* Zr3SSe3Te2 (P3m1): BEEF-vdW enthalpy of formation -1.22 eV atom⁻¹
* CaSn3O4 (P-62c): DFT (PBEsol) enthalpy of formation -1.68 eV atom⁻¹